DFT results

VRh3 in Pm-3m, spin-orbit: if heavy by linear response in r²SCAN => electron-phonon coupling constant λ 0.29
(100) PbAl2Te4 surface in #97 by r²SCAN+rVV10 => surface energy σ 0.25 J/m2
(01-12) InGeS surface in #156 by r²SCAN+rVV10 (remark: may be polar) => surface energy σ 0.65 J/m2
NbMoGeSi3 in #99 by DFT (r2SCAN) => E_f -0.37 eV per atom
Ba6Ni5O15 in R32, temperature: 300 by Boltzmann equation in r²SCAN+U (remark: without scattering by spins) => orientation-averaged phonon thermal conductivity at T = 300 K from r²SCAN+U Boltzmann transport calculations 2.12 W/mK, lattice thermal conductivity along the least conductive direction at 300 K (BTE, r2SCAN+U) 1.90 W/mK, r2SCAN+U Boltzmann-transport phonon thermal conductivity anisotropy factor (highest/lowest direction) at T = 300 K 1.34
1T-PtS2 by a thermal average over PBEsol's bands (fitted to HSE06's, with spin-orbit coupling) => valence-band conductivity effective mass based on HSE06 bands 0.621 m₀
Cu2ZnSnTe2Se2 in C2 by Boltzmann equation in r²SCAN+rVV10 (remark: without scattering by electrons) => anisotropy factor κ_lat(max)/κ_lat(min) at T = 300 K from the BTE with the r2SCAN meta-GGA 1.11, 300 K lattice thermal conductivity (LTC) in the lowest-κ direction from r2SCAN Boltzmann transport calculations 6.50 W/mK, direction-averaged lattice thermal conductivity κ_L at 300 K from dispersion-corrected r2SCAN 6.95 W/mK
ScZrFe4 in #216 by DFT (r2SCAN) => shear modulus 81 GPa, tensile modulus 202 GPa
4H-AlN by hybrid DFT (HSE06) => calculated energy band gap 5.31 eV; vs measured: AlN (4H, P63mc): band gap = 5.9 eV (film, 298 K, approximate value, epitaxial layer on 4H-SiC, reflectance spectra)
CaPb3Se3S in Pm-3m by r²SCAN+rVV10 => bulk elastic modulus 56 GPa
CaTi3N4 in #166 by DFT (r2SCAN) => shear modulus 172 GPa, tensile modulus 416 GPa
Sc3AlO in #221 by DFT (r2SCAN) => crystal density 3.52 g/cm3, decomposition energy (negative if stable) -39 meV atom⁻¹, density of states at the Fermi level 0.64 per eV per atom
V6PdBe in #200 by DFT (r2SCAN) => E_f -0.09 eV per atom
YGaAl in P63/mmc by DFT-PBEsol => crystal density 5.14 g/cm3, decomposition energy (negative if stable) 5 meV atom⁻¹, density of states at the Fermi level 0.35 per eV per atom
MgSc3CrZr3N8 in #47 by DFT (r2SCAN) => reflectance difference between polarizations at 633 nm 1 points
Sc3Nb4C3N4 in #166, spin-orbit: if heavy by DFT (r2SCAN) => α²F-weighted log-average phonon energy from r2SCAN, including any correction for SOC 23.1 meV, clean-limit London penetration depth (r2SCAN, with any spin-orbit correction) 63 nm, intrinsic coherence length ξ_0 (r²SCAN, SOC-corrected where applicable) 30 nm, r2SCAN pairing gap variation over the Fermi surface, with spin-orbit correction if any 80 %, product λ⟨ω²⟩ of EPC constant and mean square phonon frequency in r2SCAN, with any SOC correction 1203 meV²
ScIn4S7 in #12 by r²SCAN+rVV10 => E_f -0.97 eV per atom
Ca7Si3O in Cmcm by DFT (r2SCAN) (remark: the magnetic order is undecided) => net magnetization 0.00 Bohr magnetons per atom
NaCl-type InSe by DFT (r2SCAN) => current spin polarization P (majority minus minority) 0.00 %, ħω_p (minimum over directions) 6.53 eV, maximum plasma frequency over all directions 6.53 eV, ρλ figure of merit 10.9 10⁻¹⁶ Ω m², (ρλ)_min (best transport axis) 10.9 10⁻¹⁶ Ω m², ρ_0λ along the worst transport axis 10.9 10⁻¹⁶ Ω m²
ScTaN2 in #194 by DFT (r2SCAN) => crystal density 9.84 g/cm3, decomposition energy (negative if stable) -77 meV atom⁻¹, E_coh 7.23 eV per atom, density of states at the Fermi level 0.01 per eV per atom
La3Al4O7 in #139 by DFT (r2SCAN) => middle principal plasma frequency normalised by the highest 1, α_sol (flat surface) 55 %, T_vis (daylight, 200 nm thick film) 1 %, plasmonic quality factor −ε_1/ε_2 at 555 nm 0.00, spectral reflectance at 555 nm 29 %, reflectance difference between polarizations at 555 nm 8 points
Cu3Ti2Nb2O12 in #201 by r²SCAN+U with the gap of HSE06, with independent particles => film k at 193 nm 1.69, index of refraction of the film at 193 nm 1.99
(211) La2BiO2 surface in #72 by DFT (r2SCAN) => surface energy σ 0.76 J/m2
Ga(SeO4)F in #15 by DFT (r2SCAN) => average electron effective mass 0.49 m₀